Calculated properties

## wurtzite aluminum nitride, hydrogen–titanium defect pair (Hᵢ–Ti_Al), charge +1, spin 1/2, about Cs symmetry, nucleus: Al with 4 N at 1.86 to 1.98 Å and 1 H at 2.08 Å, 3.07 Å from the atom with the most spin
DFT-HSE06 results
remark: this charge is never the stable one
quadrupole coupling constant CQ(²⁷Al): 12.6 MHz
ηQ: 0.04
integrated spin magnetization in the atom's Voronoi volume: 0.004 electrons
net s-electron spin within the atom's projector augmented-wave sphere: 0.001 electrons
d-orbital spin population in the atom's PAW sphere: 0.001 electrons

## alpha-aluminum oxide, interstitial gold (Auᵢ), charge 0, spin 1/2, about C1 symmetry, nucleus: Al with 5 O at 1.77 to 1.99 Å, 2.41 Å from the atom with the most spin
r2SCAN on HSE06 geometries results
remark: this charge is never the stable one; the sign means little, as η is near 1
quadrupole coupling constant CQ(²⁷Al): 5.66 MHz